Computed values

At the rev-vdW-DF2 level, the transition state for diffusion of N into the Si-terminated ZrSi2(021) surface (axes c < a < b, the most weakly bound atom of an adsorbed layer of 9.8 N atoms/nm² (6 per cell), with the others left on the surface, between its most stable site on the surface and that up to 2.58 Å deep) (remark: the layer reconstructs the surface, and other reconstructions may be lower) shows a lower frequency of the two N modes orthogonal to the reaction coordinate in a rigid host of 401 cm⁻¹ and a larger of the two nitrogen normal-mode frequencies transverse to the reaction path with the host immobilized of 756 cm⁻¹. At the HSE06 level, Pb substitutional at the Te site of freestanding single-layer 2H-MoTe2 (remark: not checked against measurements) shows a charge-neutral formation energy using fcc lead and solid tellurium as chemical-potential references of 2.06 eV.